{"formula": "zinc blende MgO", "case": "(110) face, d_slab = 21.2 Å", "xc": "r2SCAN", "specific surface energy [J m⁻²]": 1.54, "measured": "MgO (Fm-3m): surface energy = 1.2 J/m² (experimental)"}
{"formula": "B2 TiCo", "sg": "Pm-3m", "case": "(110) surface, 6.3 Å film", "xc": "r2SCAN", "remark": "doubtful: it includes the strain energy of another functional's geometry", "specific surface energy [J m⁻²]": 2.31}